First-principles data

a free-standing (-111) film of 6 cation layers cut from monoclinic (P21/c) ZrO2, bare, doped with 1 Si for Zr per 44 Å² cell, dopants in the outermost cation layer by r2SCAN+rVV10 (remark: not checked against measurements) => ΔE_sol (reactant α-cristobalite, product m-ZrO2) 0.932 eV per Si, vacuum-level offset of the doped film minus that of the undoped film (dopant-side face relative to the opposite face) 0.70 eV
m-HfO2 (-111) slab in vacuum (P21/c, 6 cation layers), 2×1 cell, bare, doped with 1 Si for Hf per 87 Å² cell, dopants in the outermost cation layer by one-shot HSE06 on r2SCAN+rVV10 orbitals and geometries (remark: not checked against measurements) => ΔE_sol (reactant α-cristobalite, product m-HfO2) 1.063 eV per Si
polar o-phase (Pca21) Hf0.5Zr0.5O2 (100) film with 6 layers of metal ions and vacuum on both sides, polar axis c, Hf and Zr in alternate planes, 1×2 cell, bare, doped with 1 Si for Hf per 51 Å² cell, dopants in the second cation layer at the face with the lower vacuum level before doping by one-shot HSE06 on r2SCAN+rVV10 orbitals and geometries (remark: not checked against measurements; the doped film is only metastable) => ΔE_sol (reactant α-cristobalite, product m-HfO2) 0.536 eV per Si